Simulation summary

1L-WSi2N4 on a Re (0001) electrode by r2SCAN+rVV10 with HSE06 band edges (remark: this method failed a lab check: a barrier's change between two contacts, against spectra) → Schottky barrier to the conduction band 0.898 eV, Schottky barrier to the valence band 1.796 eV
film of rock-salt HoS (100) on mullite-type Bi2Al4O9 (010) by r2SCAN+rVV10 with HSE06 band edges (remark: this method failed a lab check: a barrier's change between two metals on one substrate; 4f levels left out) → Schottky barrier to the conduction band 0.65 eV, Schottky barrier to the valence band 3.21 eV
Fm-3m Co2MnSi(110) on P-4m2 Ga2AsP(100) [zincblende (110)] by r2SCAN+rVV10 with HSE06 band edges (remark: this method failed a lab check: a barrier's change between two metals on one substrate) → Schottky barrier to the conduction band 0.66 eV, Schottky barrier to the valence band 1.10 eV
W (110) on top of Ga2O3 (010) (β-gallia type) by r2SCAN+rVV10 with HSE06 band edges (remark: the interface didn't stay intact) → Schottky barrier to the conduction band 0.29 eV [experiment: W on Ga2O3 (β): Schottky barrier for electrons 1.05 eV (unintentionally doped, e-beam evaporated contact, ideality factor 2.68, I-V)]
ZrIr2 on AlGaN2(000-1) by r2SCAN with HSE06 band edges (remark: this method failed its lab check) → Schottky barrier to the conduction band 1.80 eV, Schottky barrier to the valence band 2.39 eV
AuPb3 deposited on ZnO (0001) by r2SCAN with HSE06 band edges (remark: this method failed its lab check) → Schottky barrier to the conduction band -0.43 eV, Schottky barrier to the valence band 2.93 eV
Pm-3m LaB6(111) on Pnma LaYO3(110) by r2SCAN+rVV10 with HSE06 band edges (remark: this method failed a lab check: a barrier's change between two metals on one substrate) → Schottky barrier to the conduction band 2.75 eV, Schottky barrier to the valence band 3.61 eV
film of rhombohedral Ni3Se2 (01-12) on hexagonal BaAgP (10-10) by r2SCAN+rVV10 with HSE06 band edges (remark: this method failed a lab check: a barrier's change between two metals on one substrate) → Schottky barrier to the conduction band 0.66 eV, Schottky barrier to the valence band 0.08 eV